Calculated properties

| Crystal | Case | Method | Remark | Adsorption energy before reaction (negative if bound) [eV] | Reaction energy (from the separated reactants to the separated products) [eV] | Reaction energy (from the separated reactants to the adsorbed products, before desorption) [eV] | Desorption energy of the gaseous product [eV] |
|---|---|---|---|---|---|---|---|
| hydroxylated α-cristobalite SiO2(101) (4.9 OH/nm², single silanols) | etch step (*CH2)SiF(CH3)2 + HF(g) → *CH3 + SiF2(CH3)2(g) (HF breaking the last Si-C back bond), supercell cross-section 1.63 nm² | HSE06-D3(BJ)//r2SCAN+rVV10 with a ωB97M-V cluster correction | not checked against measurements | -0.33 | -1.08 | -1.50 | 0.43 |